{"compound": "amorphous HfO2 with 6.7 OH per nm², then modified (OH replaced by F: 0.8 per nm²)", "system": "recoil ejection of HfF from the surface, one run with HfF recoiling as a unit at an initial 15.4 eV along the outward normal, bound to the surface by 6 Hf–O bonds, its Hf starting 1.67 Å below the uppermost atom, 1.19 nm² supercell at 0 K", "method": "r²SCAN molecular dynamics", "remark": "may be off, as the trajectory didn't conserve energy well; the fragment may still share charge with the slab where its flight was stopped; a learned potential made the glass", "sum of the sphere-projected local magnetic moments on the HfF at 13.3 fs [μ_B]": 0.00, "sum of the sphere-projected local magnetic moments on the HfF at 28.3 fs [μ_B]": 0.00, "sum of the sphere-projected local magnetic moments on the HfF at 44.8 fs [μ_B]": 0.00, "sum of the sphere-projected local magnetic moments on the HfF at 64.3 fs [μ_B]": 0.00, "sum of the sphere-projected local magnetic moments on the HfF at 82.3 fs [μ_B]": 0.00, "sum of the sphere-projected local magnetic moments on the HfF at 107.8 fs [μ_B]": 0.00}